Simulation summary

- Zn(C$_2$H$_5$)(hfac) on Cu(111), hfac: hexafluoroacetylacetonate: r²SCAN+rVV10//rev-vdW-DF2 (remark: the same calculation in rev-vdW-DF2 missed its lab check) adsorption energy (negative if bound) -1.60 eV, formation energy (against Zn(s), CH4(g), H2O(g), HF(g) and H2(g)) 10.68 eV
- surface reaction CH$_2$NH* → CHNH* + H* on the Ni-terminated δ-Ni$_2$Si(100) surface (axes b < a < c): rev-vdW-DF2 C-H distance in the transition state (breaking bond) 1.54 Å, magnitude of the transition state's imaginary frequency (rigid slab) 842 cm-1, net Bader charge on the adsorbate in the transition state -0.31 e, zero-point correction to the forward barrier -0.15 eV
- bare TiN(100) versus amorphous SiO2 with 4.1 OH per nm², initial uptake of tricarbonyl(cycloheptatriene)molybdenum after the inhibitor butanal (100 Pa; a layer with a one-molecule gap in each cell wherever it stays), precursor at 10 Pa: transition-state theory on optB88-vdW//r²SCAN+rVV10 (no better than guessing on published processes) (remark: r2SCAN+rVV10 missed its lab check on sticking probabilities; first steps on ideal surfaces, not a film's selectivity; one patch of a glass that a learned potential made; the limits are for a further step that takes 1 s or no time; the slab has a lower form; this approach missed its lab check on selectivity; uptake on SiO2 may be too low; uptake on TiN(100) is rough) lower limit of log10 of the uptake rate on TiN(100) over that on SiO2 (150 °C) -21.8, lower limit of log10 of the uptake rate on TiN(100) over that on SiO2 (250 °C) -15.7, lower limit of log10 of the uptake rate on TiN(100) over that on SiO2 (350 °C) -13.3, upper limit of log10 of the uptake rate on TiN(100) over that on SiO2 (150 °C) -18.1, upper limit of log10 of the uptake rate on TiN(100) over that on SiO2 (250 °C) -12.0, upper limit of log10 of the uptake rate on TiN(100) over that on SiO2 (350 °C) -8.2
- Si(111), with one H on each top Si atom, band of the Si-H stretch of SiH bonded to three Si (the lower in wavenumber of 2 such; 2 modes per cell) at the reacting site after the step Si-H* + Hf(NEtMe)4 → Si-Hf(NEtMe)3* + HNEtMe, 1.2 nm² cell: GGA-PBEsol (remark: not checked against measurements; the product may have lower forms) infrared intensity (per cell, field normal to the surface) 17 km/mol
- nickel monoaluminide (NiAl) in Pm$\bar{3}$m, #221, anti-phase boundary on the (110) plane, displacement vector 1/2[1$\bar{1}$1], after lateral sliding from the ideal structure, 2% in-plane biaxial tensile strain: r²SCAN (remark: this method missed its lab check) fault energy 536 mJ/m²
- sapphire (aluminium oxide), Mg$_\text{Al}$ defect: DD-RSH-CAM (remark: a lower state may be missing; the host's gap may be too wide; this method missed its lab check) transition level above valence band (0/-1) 2.12 eV, transition level below conduction band (0/-1) 7.86 eV [experiment: Al2O3 (sapphire, R-3c): defect level above the valence band 0.7 eV (single crystal, for Mg, 220 to 300 K, acceptor, thermal energy to free trapped hole, compensated crystals after UV excitation, thermal recombination kinetics)]
- clean W(110), reaction MoOCl4 → MoOCl3* + Cl* at a full inhibitor layer of butylphosphonic acid (bound by BuPO3H2 → PC4H10O3* + ½ H2; 5.4 per nm²), surface cell area 1.48 nm²: r²SCAN+rVV10 (remark: not checked against measurements; includes a rearrangement of the surface; the inhibitors move aside, over an unknown barrier) reaction energy (from the separated reactants to the adsorbed products) -1.32 eV
- Rh(111) with adsorbed SiHCl$_2$: optB88-vdW//rev-vdW-DF2 (remark: the same calculation in rev-vdW-DF2 missed its lab check) formation energy (against HCl(g), SiH4(g) and H2(g)) -3.36 eV